DFT results

Calculations on magnesium scandium selenide (MgSc₂Se₄) (space group I-4) with PBEsol (remark: without LO-TO splitting) yield an ω_max(Γ) of 296 cm-1.

With PET-MAD-S 1.6 (machine-learned potential), we obtain for GaLaSeTe (space group Pm) (remark: without LO-TO splitting) an ω_max(Γ) of 200 cm-1.

With PET-OMat-S (machine-learned potential), we obtain for Mg2PtPd3 (space group Cmmm) (remark: without LO-TO splitting) an ω_max(Γ) of 283 cm-1.

With Stillinger-Weber (force field), we obtain for CdSeTe₄Zn₄ (space group Imm2) (remark: without LO-TO splitting) an ω_max(Γ) of 301 cm-1.

Calculations on O₁₂TaYb₆ (space group R-3) with MACE-MPA-0 (machine-learned potential) (remark: doubtful: this method may have relaxed the cell to another structure than the given one; without LO-TO splitting) yield an ω_max(Γ) of 744 cm-1.

Calculations on BSb₂Sc₄ (space group I4/mmm) with N12 (remark: without LO-TO splitting) yield an ω_max(Γ) of 639 cm-1.

Calculations on C₂₈H₃₀O₂S₂ (space group P-1) (at 3 gigapascals) with HSE06+D3(BJ) (remark: doubtful: the cell isn't fully relaxed; without LO-TO splitting) yield an ω_max(Γ) of 3261 cm-1.

With PET-OMat-S (machine-learned potential), we obtain for Ag₂MgO₂Se₂Sr₂ (space group I4/mmm) (remark: without LO-TO splitting) an ω_max(Γ) of 480 cm-1.

With PBEsol, we obtain for Ba₂S₂Te₂Zr (space group I4/mmm) (remark: without LO-TO splitting) an ω_max(Γ) of 336 cm-1.

With PBEsol, we obtain for CoNb₄PtW₂ (space group R-3m) (remark: without LO-TO splitting) an ω_max(Γ) of 216 cm-1.

With SevenNet-l3i5 (machine-learned potential), we obtain for AuNiSn₄ (space group I-4m2) (remark: without LO-TO splitting) an ω_max(Γ) of 198 cm-1.

With Stillinger-Weber (force field), we obtain for Cd₄HgTe₅ (space group R3m) (remark: without LO-TO splitting) an ω_max(Γ) of 203 cm-1.

With HSE06, we obtain for GeMg₂Ni₄Zr (space group P4/mmm) (remark: without LO-TO splitting) an ω_max(Γ) of 357 cm-1.

With rVV10, we obtain for C₅H₅FAtN (space group P2₁/m) (remark: without LO-TO splitting) an ω_max(Γ) of 3165 cm-1.

With r²SCAN, we obtain for NaC₉H₇O₇ (space group P-1) (uniaxially strained by -1.5% along [001]) (remark: without LO-TO splitting) an ω_max(Γ) of 3610 cm-1.

With SevenNet-0 (machine-learned potential), we obtain for CrHf₂Ni (space group P4/mmm) (remark: without LO-TO splitting) an ω_max(Γ) of 163 cm-1.

Calculations on Lu₄O₁₂RhSc₂ (space group P1) with MACE-MPA-0 (machine-learned potential) (remark: without LO-TO splitting) yield an ω_max(Γ) of 601 cm-1.

With MACE-MPA-0 (machine-learned potential), we obtain for GeSc₄Se₈Sn (space group R3m) (remark: without LO-TO splitting) an ω_max(Γ) of 236 cm-1.

With PBEsol, we obtain for GeIn₃Pt₄ (space group I4/mmm) (remark: without LO-TO splitting) an ω_max(Γ) of 178 cm-1.

With SevenNet-l3i5+D3(BJ) (machine-learned potential), we obtain for Ba2SiTeSe3 (space group P21/m) (remark: without LO-TO splitting) an ω_max(Γ) of 412 cm-1.

With MACE-MPA-0 (machine-learned potential), we obtain for Ge₄Hf₂Ni₄Si (space group Immm) (remark: without LO-TO splitting) an ω_max(Γ) of 255 cm-1.

Calculations on C₃NV₂Zr₂ (space group R-3m) with SevenNet-l3i5 (machine-learned potential) (remark: without LO-TO splitting) yield an ω_max(Γ) of 663 cm-1.

With MACE-MPA-0 (machine-learned potential), we obtain for CdNiSc₂ (space group P4/mmm) (remark: without LO-TO splitting) an ω_max(Γ) of 208 cm-1.

With rVV10, we obtain for C₁₈H₁₉I₂FeN₆O₃S₂ (space group Cc) (remark: without LO-TO splitting) an ω_max(Γ) of 3486 cm-1.